Calculations on CN₄ThZr (P3m1) with at 0 K, r2SCAN yield a largest linear electro-optic coefficient at constant strain of 10.64 pm/V, a maximum clamped electro-optic figure of merit n³r of 148.7 pm/V and a max. n³r^S/ε (ε parallel to the field) of 6.90 pm/V.